r²SCAN run on Bi3ZrNbO9 (space group P21) finished: distance to the next valence band = 0.09 eV
r²SCAN+rVV10 run on Pb(NH₃)₂Cl₂ (space group C2/m) finished: distance to the next valence band = 1.43 eV
r²SCAN+rVV10 run on C₁₃H₁₂Br₂N₄OZn (space group P1̄) finished: distance to the next valence band = 0.02 eV
r²SCAN run on Ac(CN₂)F (space group P2₁/m) finished: distance to the next valence band = 0.06 eV